DFT results

Formula	Space group	Method	Result
TaCu3Po4	P-43m	r2SCAN shifted to the HSE06 gap + SOC	direct absorption coefficient at 589 nm 15 per μm; ideal PCE at 0.5 μm absorber thickness (direct transitions only) 16.6 %
hexagonal KSrBO3	P63/mmc	r2SCAN shifted to the HSE06 gap	E_onset (direct absorption, α = 1/μm) 5.79 eV; computed absorption onset energy minus bandgap 1.25 eV; E_onset (direct absorption, α = 10/μm) 7.68 eV; direct absorption coefficient at 589 nm 0.00 per μm; ideal PCE at 0.5 μm absorber thickness (direct transitions only) 0.0 %
monoclinic ordered Cu2In0.5Ga0.5	C2/m	DFT (r2SCAN)	DOS at E_F 0.28 per eV per atom
orthorhombic La3SiN	Pnma	r2SCAN+rVV10	elastic stiffness constant C11 84.0 GPa; elastic stiffness constant C12 66.2 GPa; elastic stiffness constant C13 68.3 GPa; elastic stiffness constant C22 116 GPa; elastic stiffness constant C23 59.1 GPa; elastic stiffness constant C33 95.3 GPa
rhombohedral NaAg2AsCl6	R3	r2SCAN + SOC	valence-band spin splitting Δ_v 40 meV; valence-band spin-splitting strength α_v 0.23 eV Å; conduction-band spin splitting 39 meV; spin-splitting strength α in the conduction band 0.33 eV Å
tetragonal Ti10NiSb5	I422	DFT (r2SCAN)	V_zz at the Ni nucleus 3.86 ×10²¹ V/m²; η of the EFG at Ni 0.00; magnitude of the Ni quadrupole coupling constant 15.1 MHz; frequency of the uppermost Ni NQR line 7.57 MHz
HfZrPd2Sn2	Pm	r2SCAN shifted to the HSE06 gap	refractive index extrapolated to infinite wavelength 4.21; high-frequency dielectric constant 17.7; optical constant n at 589 nm 4.77; birefringence Δn at long wavelengths 0.001; birefringence value (Δn) at λ = 589 nm 0.057; E_onset (direct absorption, α = 1/μm) 1.48 eV
tetragonal ScZr3Sn2	P-4m2	DFT (r2SCAN)	incompressibility 98 GPa